Calculated properties

With GGA-PBEsol, we obtain for AlBa<sub>3</sub>O<sub>5</sub> (No. 140) a bulk modulus of 78 GPa.

With EAM (force field), we obtain for Co<sub>4</sub>PdPt (No. 216) a bulk modulus of 208 GPa.

Calculations on ordered Zr<sub>0.5</sub>Ti<sub>0.5</sub>GeO<sub>4</sub> (No. 71) with r²SCAN yield a bulk modulus of 231 GPa.

Calculations on Br<sub>6</sub>CaRbSb (No. 149) with GGA-PBEsol yield a bulk modulus of 11 GPa.

With MACE-MPA-0 (machine-learned potential), we obtain for I<sub>4</sub>MnRb<sub>2</sub> (No. 139) a bulk modulus of 15 GPa.

With GGA-PBEsol, we obtain for Ga<sub>5</sub>Zn<sub>3</sub> (No. 166) a bulk modulus of 67 GPa.

With GGA-PBEsol, we obtain for Sc2Te2O6ClF (Pm) a bulk modulus of 40 GPa.

Calculations on In6AsP2Sb3 (C2/m) with r²SCAN yield a bulk modulus of 65 GPa.

Calculations on Ca<sub>6</sub>S<sub>3</sub>SeTe<sub>2</sub> (No. 5) with GGA-PBEsol yield a bulk modulus of 51 GPa.

With HSE, we obtain for ordered In<sub>0.25</sub>Ga<sub>0.75</sub>As<sub>0.25</sub>Sb<sub>0.75</sub> (No. 160) a bulk modulus of 53 GPa.

With SevenNet-l3i5 (machine-learned potential), we obtain for TiNbMoPt (F-43m) a bulk modulus of 218 GPa.

Calculations on Ag<sub>2</sub>Au<sub>2</sub>La (No. 139) with GGA-PBEsol yield a bulk modulus of 100 GPa.